Formula; System; Functional; Remark; Bond dissociation energy at 0 K [eV]
gas-phase dissociation LuMe → Lu + CH3; -; B2GP-PLYP-D3(BJ)//ωB97X-D3(BJ); "not checked against measurements; an atom's spin-orbit lowering may be too small"; 3.21
the gas-phase dissociation SiMe(NEt2) → Si(NEt2) + CH3; -; ωB97M-V//ωB97X-D3(BJ); not checked against measurements; 3.16
the gas-phase dissociation ZnCl(hfac) → Zn(hfac) + Cl; hfac: hexafluoroacetylacetonato; ωB97M-V//ωB97X-D3(BJ); not checked against measurements; 4.47
gas-phase dissociation Rh(CO)(PMe3) → Rh(CO) + PMe3; -; r2SCAN-D4//ωB97X-D3(BJ); not checked against measurements; 1.92
gas-phase dissociation WO2(OMe)2 → WO2(OMe) + OCH3; -; r2SCAN-D4//ωB97X-D3(BJ); not checked against measurements; 4.54
gas-phase dissociation GeMe3Cl → GeMe2Cl + CH3; -; CCSD(T)//ωB97X-D3(BJ); not checked against measurements; 3.47
gas-phase dissociation YEtCl2 → YCl2 + C2H5; -; CCSD(T)//ωB97X-D3(BJ); not checked against measurements; 2.82
gas-phase dissociation GeCl2(PMe3) → GeCl2 + PMe3; -; B2GP-PLYP-D3(BJ)//ωB97X-D3(BJ); not checked against measurements; 1.22
the gas-phase dissociation Te(SiMe3)F → Te(SiMe3) + F; -; PBE0-D3(BJ)//ωB97X-D3(BJ); not checked against measurements; 3.32
the gas-phase dissociation GeHBr3 → GeHBr2 + Br; -; B2GP-PLYP-D3(BJ)//ωB97X-D3(BJ); not checked against measurements; 3.28
the gas-phase dissociation Si(OH)(OtBu) → Si(OH) + OtBu; -; ωB97M-V//ωB97X-D3(BJ); not checked against measurements; 4.90
splitting of a free SbCl2 molecule into neutral SbCl and Cl fragments; -; ωB97M-V//ωB97X-D3(BJ); not checked against measurements; 3.23
gas-phase dissociation GaCl2(StBu) → GaCl(StBu) + Cl; -; r2SCAN-D4//ωB97X-D3(BJ); not checked against measurements; 4.16
splitting of a free MoO2F molecule into neutral MoO2 and F fragments; -; r2SCAN-D4//ωB97X-D3(BJ); not checked against measurements; 5.94
the gas-phase dissociation ZnCl(OSiH3) → ZnCl + SiH3O; -; ωB97M-V//ωB97X-D3(BJ); not checked against measurements; 4.35
gas-phase dissociation nBuNH2 → NH2CH2CH2 + C2H5; parent molecule: butylamine; CCSD(T)//ωB97X-D3(BJ); not checked against measurements; 3.74